Q: What does r2SCAN+rVV10 give for the reaction O-H* + (O)2Zr(NMe2)2* → (O)3Zr(NMe2)* + HNMe2 (later ligand exchange; following O-H* + Zr(NMe2)4 → O-Zr(NMe2)3* + HNMe2 and then O-H* + O-Zr(NMe2)3* → (O)2Zr(NMe2)2* + HNMe2; the grafted Zr is bonded to two O of the surface) on amorphous SiO2 with 4.1 OH per nm² (1.45 nm² cell) (remark: may be largely strain; one patch of a glass that a learned potential made)?
A: The d(Zr-O) of the new bond, product is 2.00 Å.

Task: estimate the r2SCAN+rVV10 result for the reaction O-H* + ZrCp(NMe2)3 → O-Zr(C5H5)(NMe2)2* + HNMe2 (first ligand exchange) on amorphous HfO$_2$ with 6.7×10¹⁴ OH/cm² (1.19 nm² surface cell) (remark: one patch of a glass that a learned potential made; other bonds change too).
Answer: d(Zr-O) of the new bond, product 1.94 Å